MgScZrIr (F-43m) was studied in PBEsol, where its average volume per atom equals 18.3 Å3/atom.
Within r2SCAN, TiMo11 (Cmmm, orthorhombic) is found to have an average volume per atom of 15.6 Å3/atom.